Simulation summary

According to r2SCAN meta-GGA, Cu21OTe16 (space group Pm) has an E_form of -0.07 eV per atom.
At the HSE06 hybrid DFT level, K4BaU3O12 (space group Fmm2) shows a calculated bandgap energy of 3.91 eV.
At the strained cells' levels (r2SCAN, without spin-orbit coupling) level, NaHg2InTe4 (space group I-4) (temperature: 600, bands: hse06, carriers: holes, doping: 19) shows a valence-band deformation potential of 1.2 eV.
At the r2SCAN+rVV10 with the gap of HSE06, with independent particles level, Mg4Te3Br2 (space group I-4m2) shows a thin-film extinction coefficient (k) at λ = 193 nm of 1.71 and a n_film(193 nm) of 1.97.
According to r2SCAN+U, TiV2O7 (space group C2) has a density ρ of 3.05 g/cm³ and a signed distance to the hull of all other phases (positive above) of 46 meV/atom.
At the r2SCAN+rVV10 level, ordered In0.5Ga0.375Al0.125 (space group I4/mmm) shows an ωp,a of 10.25 eV, an ωp,b of 10.25 eV, a Drude plasma frequency for E ∥ c of 10.05 eV and a maximum plasma frequency over all directions of 10.25 eV.
At the r2SCAN meta-GGA level, CaAgCdO3 (space group P-1) shows a density ρ of 6.43 g/cm³, a signed distance to the hull of all other phases (positive above) of 54 meV/atom and a cohesive energy of the solid of 3.95 eV per atom.
At the r2SCAN meta-GGA level, Cu2AuTaTe4 (space group P-42m) shows an electronic part of the relative permittivity at the r²SCAN level of 9.22.